First-principles data

According to DD-PBE0 on HSE06 geometries, Sc on Hf's site next to W on Hf's site in monoclinic HfO2 [P21/c] (charge 0, spin 1/2, about C1 symmetry, nucleus: W with 7 O at 1.90 to 2.22 Å, part of the defect and with the most spin) (remark: transition-metal guests' couplings missed their lab check; the orbital term is left out, and may be large; the isotropic part lacks core polarization) has an axial part b of the tungsten-183 hyperfine interaction (A∥ = a_iso + 2b) of 34.8 MHz.
At the PBE0-D3(BJ)/SMD//B3LYP-D4 with 12 explicit outer waters level, the complexation reaction [MoO(OH)3(H2O)] + C2H4O2 → [MoO(C2H3O2)(OH)2(H2O)2] in water (ligand, in any protonation state: acetate) (remark: not checked against measurements, and ωB97M-V/SMD's mean absolute error on binding constants is 2.5 log units) shows a decadic logarithm of K_eq at 25 °C of 1.5.
At the DFT (PBEsol) level, interstitial Ca in cubic Y2O3 [Ia-3] (in the lowest form on its migration path) (remark: not checked against measurements) shows a relaxation volume in charge state +2 with the Fermi level at the valence band maximum of 10.5 Å3 and a relaxation volume in charge state +2 with the Fermi level at the conduction band minimum of 18.7 Å3.
According to LAK on r2SCAN geometries, an O atom (neighbours In at 2.14 Å (which has 6 O), In at 2.19 Å (6 O), In at 2.21 Å (6 O), In at 2.24 Å (4 O); 2.81 Å from the defect) at an O vacancy with one H 2.5 Å away (charge 0; as H on metal; the missing O was bonded to 3 In and 1 Zn; the metals nearest to the vacant site are In at 2.0 Å, In at 2.4 Å, In at 2.5 Å, In at 2.5 Å and Zn at 3.7 Å) in amorphous InZnO_x (In/Zn = 5/1) (remark: a learned potential made the glass; it may ionize in a larger cell; this form is never the stable one in HSE06) has a N_s↑ − N_s↓ in the atom's PAW sphere of 0.007 electrons and an atomic p spin population (PAW sphere) of 0.057 electrons.
According to r2SCAN+rVV10, an S atom (bonded to 2 H, and to Ga of the surface) of intact adsorbed H2S on bare In0.5Ga0.5As(110) (coverage 0.69 per nm²) (remark: the alloy is an ordered stand-in) has a smallest bond length d(S–H) of 1.36 Å, a distance from S to its farthest bonded H neighbor of 1.38 Å, a S(adsorbate)-Ga(surface) bond distance of 2.53 Å and a z − z(top heavy atom of the adsorbate-free surface) of 1.4 Å.
At the rev-vdW-DF2//r2SCAN+rVV10 level, the ligand transfer F* + B(CH3)3 → CH3* + BF(CH3)2, which hands CH3 to a top Al atom (originally bonded to 2 O and 2 F) on amorphous Al2O3 with 7.2 F per nm² (1.11 nm² cell) (remark: not checked against measurements; one patch of a glass that a learned potential made; the surface is metastable, as it has a lower form) shows an E_ads before reaction (negative = bound) of -0.37 eV, an energy of the separated products relative to the separated reactants of 0.21 eV, an energy change from the separated reactants to the products as adsorbed, desorption not included of 0.06 eV and a product desorption energy of 0.16 eV.
According to ωB97X-D3(BJ), the addition reaction OsO4 + CH3OH → OsO3(CH3O)(OH) in the gas phase has a partial charge on the product's osmium atom (Hirshfeld scheme) of 0.93 e.
According to PBEsol on rescaled r2SCAN geometries, the titanium–oxygen pair, where titanium replaces aluminum and oxygen is displaced from the center of a vacant nickel site, in NiAl intermetallic [Pm-3m, #221] (CsCl-type structure, 108-site supercell) (remark: not checked against measurements; may include binding to the vacancy beside O; only an order of magnitude, with no vibrational entropy) has a base-10 logarithm of the mass-action constant for pair formation at 100 °C (dilute solution, concentrations per host atom) of 8.0 and a base-10 logarithm of the mass-action constant for pair formation at 400 °C (dilute solution, concentrations per host atom) of 4.8.
At the DD-PBE0 level, H_i defect in amorphous In-Y oxide, cation ratio In:Y = 5:1 (remark: a learned potential made the glass; not checked against measurements; some of its traps are shallow in r2SCAN, and may ionise in a larger cell) shows a standard deviation of the (+1/-1) charge transition level over sites of 0.20 eV and a standard deviation among sites of the charge-state transition level (+1/-1), after any energetically downhill hop in either charge state of 0.20 eV.
At the r2SCAN+rVV10 with HSE06 band edges level, Cu on Zn's site in MgZnSe2 [P-4m2] (an ordered alloy) (remark: this method missed its lab check) shows a most positive stable charge state of 1 e and a lowest stable charge state of -1 e.
At the HSE06 on r2SCAN geometries level, Al-doped InAs (F-43m, 5.6×10²⁰ cm⁻³, 3.12% of In sites substituted) (non-SOC calculation, ordered array of charge-neutral dopants, undoped r2SCAN+rVV10 cell parameters) (remark: this method missed its lab check) shows a computed E_g(doped) − E_g(undoped), taken between host-like band edges of 0.028 eV.
At the r2SCAN+rVV10 level, La-doped polar orthorhombic HfO2 (Pca2₁) with La on 6.25% of cation sites and charge-compensating vacancies on 1.56% of O sites ((111) film, -1% biaxial strain, one Hf30La2O63 SQS) shows a mean polar off-site displacement of the anion sublattice from fluorite of 0.281 Å.
At the r2SCAN on HSE06 geometries level, P_{Si}-Al_{Si} in sinoite (Si2N2O) (charge +1, spin 1/2, about C1 symmetry, nucleus: N with 2 Si at 1.69 to 1.71 Å and 1 Al at 1.80 Å, 2.88 Å from the atom with the most spin) (remark: in a test radical the isotropic part was over 25% off the all-electron value) shows an a_iso(¹⁴N) of 8.32 MHz and an axial part b of the ¹⁴N hyperfine interaction (A∥ = a_iso + 2b) of 4.86 MHz.
According to optB86b-vdW on r2SCAN geometries, platinum impurity atoms dissolved in niobium nitride (Nb2N) [P-31m, #162] (chemical-potential range limited by precipitation of the pure elements or by vacancies forming spontaneously, without other compounds as competing phases) (remark: not checked against measurements; a lower, disordered structure isn't counted; this route is in doubt) has an equilibrium interstitial diffusion activation energy Q in the Nb-rich limit, measured from its lowest-energy site of 3.90 eV and an equilibrium interstitial diffusion activation energy Q in the N-rich limit, measured from its lowest-energy site of 5.47 eV.
At the TASK on r2SCAN geometries level, C-doped AlAs (F-43m, 6.25% of Al sites substituted, 1.4×10²¹ cm⁻³) (without spin-orbit coupling, periodic arrangement of neutral dopant atoms, undoped bulk r2SCAN cell dimensions) (remark: not checked against measurements) shows a magnetic moment per impurity atom of 0.93 μB, a local magnetic moment of C of 0.15 μB and a spin moment on the atoms adjacent to C of 0.18 μB.
According to r2SCAN meta-GGA, an O atom (bonded to 1 In and 3 Zn at 1.96 to 2.16 Å) in amorphous In-Zn oxide (In:Zn = 1:2) (defect-free, quenched sample 4) (remark: such values missed their lab check; a learned potential made the glass) has a ¹⁷O quadrupolar coupling constant C_Q of -1.68 MHz and an EFG tensor asymmetry of 0.50.
According to PBEsol on HSE06 geometries, N_{O}-N_{O} in tetragonal rutile SnO2 (charge +1, spin 1/2, about C1 symmetry, nucleus: Sn with 5 O at 2.05 to 2.07 Å and 1 N at 2.23 Å, 3.24 Å from the atom with the most spin) (remark: this charge is never the stable one; the isotropic part lacks core polarization) has a Fermi contact term of the ¹¹⁹Sn hyperfine interaction of -888 MHz and an anisotropic part (A∥ − a)/2 of the ¹¹⁹Sn hyperfine interaction of -38.0 MHz.
At the HSE06 hybrid DFT level, F_{i}-Si_{C} in 4H-SiC (h configuration on the C sublattice, M(q = 0) = 1 μ_B, M(q = -1) = 0 μ_B) (remark: one charge is never the lowest (negative U); such values missed their lab check) shows an E(q = 0, R_eq of q = -1) − E(q = 0, R_eq of q = 0) of 0.56 eV, a dimensionless Huang–Rhys coupling constant S for the defect relaxing in charge state 0 from its charge -1 geometry of 11, an effective phonon energy ħΩ in charge state 0, along the 0/-1 configuration coordinate of 45 meV, an E(q = -1, R_eq of q = 0) − E(q = -1, R_eq of q = -1) of 0.70 eV, a dimensionless Huang–Rhys coupling constant S for the defect relaxing in charge state -1 from its charge 0 geometry of 13 and an effective phonon energy ħΩ in charge state -1, along the 0/-1 configuration coordinate of 52 meV.
According to binary-encounter-Bethe (BEB) theory on G0W0 levels//ωB97X-D3(BJ), gaseous InBrI (name: bromoiodoindium) (remark: not checked against measurements) has a total ionisation cross section σ_ion for 70 eV electrons of 14.2 Å², a total ionisation cross section σ_ion for 100 eV electrons of 13.2 Å², a total ionisation cross section σ_ion for 200 eV electrons of 9.98 Å², a total ionisation cross section σ_ion for 500 eV electrons of 5.75 Å² and a total ionisation cross section σ_ion for 1000 eV electrons of 3.47 Å².
At the harmonic transition-state theory on r2SCAN+rVV10//rev-vdW-DF2 level, H transfer to the surface (SiH4* → SiH3* + H*) on the Si-terminated TaSi2(10-12) slab with a preadsorbed Br layer of 7.9 atoms nm⁻² (slab area 1.53 × 10⁻¹⁴ cm² per cell) (remark: the same calculation in rev-vdW-DF2 missed its lab check on clean surfaces' barriers; the layer has a lower arrangement that the search missed; the surface itself rearranges; the layer rearranges into a higher form than its reference, and a lower one may exist; may include a further rebuilding of the surface; getting through the layer probably has a higher barrier) shows a log10 of the unblocked reaction probability per gas-surface encounter at 300 °C (no blocking by the layer) of -12.1.
At the DD-PBE0 on HSE06 geometries level, Mn_{Ga} in gallium arsenide (GaAs) (charge 0, spin 2, about C3v symmetry, nucleus: Ga with 4 As at 2.45 to 2.46 Å, 4.0 Å from the atom with the most spin, mean of 3 alike) shows a net spin within the atom's Voronoi cell of 0.004 electrons.
At the LAK on r2SCAN geometries level, a Ga atom (with a share of the trapped electrons; neighbours O at 1.85, 1.87 and 1.90 Å; nearest metal In at 2.80 Å; 1.52 Å from the defect) at an O vacancy with one H 2.1 Å away (charge -1; as H on metal; the missing O was bonded to 2 In and 1 Ga; the metals nearest to the vacant site are Ga at 1.5 Å, In at 1.7 Å, In at 2.3 Å, Ga at 3.8 Å and In at 3.9 Å) in amorphous In-Ga-Zn oxide (In:Ga:Zn = 2:1:1) (remark: such values missed their lab check; a learned potential made the glass; metals trap two of the electrons, and in HSE06 such forms are almost never as stable as charge +1) shows a ⁷¹Ga quadrupolar coupling constant C_Q of -8.9 MHz and an EFG tensor asymmetry of 0.53.
According to r2SCAN meta-GGA, an O atom (bonded to 3 In and 1 Ga at 1.91 to 2.27 Å) in amorphous InGaO_x (In/Ga = 2/1) (no defects, quench #5) (remark: such values missed their lab check; a learned potential made the glass) has a ¹⁷O quadrupolar coupling constant C_Q of -1.72 MHz and an EFG tensor asymmetry of 0.14.
According to HSE06 hybrid DFT, Mn_{Ti} in tetragonal SrTiO3 [I4/mcm, #140] (total spin moment of 3 μB in the 0 charge state and 4 μB in the -1 charge state) (remark: depends on the cell's size; may include a distortion of the host itself; such values missed their lab check) has an E(q = 0, R_eq of q = -1) − E(q = 0, R_eq of q = 0) of 1.30 eV, a dimensionless Huang–Rhys coupling constant S for the defect relaxing in charge state 0 from its charge -1 geometry of 28, an effective phonon energy ħΩ in charge state 0, along the 0/-1 configuration coordinate of 41 meV, an E(q = -1, R_eq of q = 0) − E(q = -1, R_eq of q = -1) of 1.43 eV, a dimensionless Huang–Rhys coupling constant S for the defect relaxing in charge state -1 from its charge 0 geometry of 29 and an effective phonon energy ħΩ in charge state -1, along the 0/-1 configuration coordinate of 44 meV.
According to PBEsol on HSE06 geometries, Zn_{Al}-Ga_{Al} in aluminum nitride (AlN) (charge +1, spin 1, about Cs symmetry, nucleus: Al with 4 N at 1.87 to 1.91 Å, 1.91 Å from the atom with the most spin, mean of 2 alike) (remark: the isotropic part lacks core polarization) has an isotropic ²⁷Al HFCC of -7.39 MHz and a b(²⁷Al) = (A_∥ − A_iso)/2 of 0.44 MHz.
At the r2SCAN meta-GGA level, rhodium impurity atoms dissolved in niobium carbide (NbC) [Fm-3m, #225] (chemical-potential range limited by precipitation of the pure elements or by vacancies forming spontaneously, without other compounds as competing phases) (remark: this method missed its lab check; this route is in doubt) shows an equilibrium activation energy for diffusion by the Nb vacancy mechanism, relative to its most stable site (Nb-rich limit) of 7.15 eV, a Q (V_C mechanism, equilibrium, Nb-rich, from the most stable site) of 3.78 eV, a Q (V_Nb mechanism, equilibrium, C-rich, from the most stable site) of 7.09 eV and an equilibrium activation energy for diffusion by the C vacancy mechanism, relative to its most stable site (C-rich limit) of 3.97 eV.
According to HSE06-D3(BJ)//r2SCAN+rVV10, the reaction SH* → S* + H* (decomposition of an adsorbed fragment; the group's H moves to a surface As atom that is three or more bonds from its site, and its S atom bonds to a surface In atom that is two bonds from its site) at two bonded surface atoms (In-SH and As-H) on InAs (110) surface, otherwise clean (slab model with a 1.57 nm² lateral cell) (remark: r2SCAN+rVV10 missed its lab check on barriers) has a reaction barrier of 0.99 eV and a reverse barrier from an intermediate of 0.03 eV.
At the PBEsol on r2SCAN geometries level, vacancy-assisted tin migration in Ni2Al3 intermetallic [P-3m1, #164] (occupying the Al lattice site, associated with a missing Al atom) (remark: the same calculation in r2SCAN missed its lab check; an upper bound) shows an activation energy for diffusion with a frozen-in vacancy concentration of 0.51 eV.
At the optB88-vdW on rev-vdW-DF2 geometries level, an ordered monolayer of the thiol C11H24OS (R-SH → RS* + H*, R = 11-hydroxyundecyl, H* on a surface anion) on bare wurtzite ZnO(10-10) (2.98 molecules per nm², 1 per cell) (remark: this kind of calculation missed its lab check; such changes were mostly too negative) shows a work function change upon coating (vacuum level shift, no band bending) of -1.73 eV.
According to HSE06 hybrid DFT, Ga_i at the a-SiO2/a-InGaZnO4 interface (model no. 2) (0.9 Å deep in a-InGaZnO4 from interface 2, 5 O bonded in charge state +3, 3 O + 1 Si bonded in charge state +1) (remark: one site in one model; one charge is only metastable; the glass itself may hold the carrier; includes a wider rearrangement of the stack; not converged with the cell's size; an unsure charge correction; this method missed its lab check) has a (+3/+1) charge transition level above the VBM of amorphous InGaZnO4 of 2.93 eV, an energy from the +3/+1 transition level up to the amorphous InGaZnO4 CBM of -0.30 eV, a (+3/+1) charge transition level above the VBM of amorphous SiO2 of 3.66 eV and an energy from the +3/+1 transition level up to the amorphous SiO2 CBM of 3.81 eV.
At the PBEsol on r2SCAN geometries level, vacancy-assisted bismuth migration in niobium silicide (NbSi2) [P6222, #180] (occupying the Si lattice site, associated with a missing Si atom) (remark: not checked against measurements; activation energies built on it missed their lab check) shows a migration energy along [001] of 1.35 eV, an upper bound on the migration barrier for three-dimensional diffusion of 1.47 eV and a maximum saddle-point energy of the dopant-moving jumps, with the lowest dopant–vacancy pair as zero of 0.54 eV.
According to HSE06 hybrid DFT, In on Hf's site near the interface of amorphous HfO2 on amorphous InGaZn4O7 (1.1 Å into the amorphous HfO2 from interface 2, at a site bonded to 6 O) (remark: one site in one model; a metastable level; not converged with the cell's size; this method missed its lab check; includes rebonding) has a vertical defect level above the valence band edge of amorphous InGaZn4O7, charge state 0 to -1 of 2.70 eV, an ionic relaxation energy in charge state -1 after a vertical transition from charge state 0 of 1.55 eV and a ΔQ between the relaxed geometries of charge states 0 and -1 of 20.7 amu^½ Å.